crystal, symmetry, theory, electronic DOS in a window of about ±0.4 eV centered on the Fermi energy [states/eV per atom], maximum zone-centre vibrational frequency of the computational cell [cm-1]
MgYNi₂Ga₂, C2/m, GGA-PBEsol, 0.610, 302.9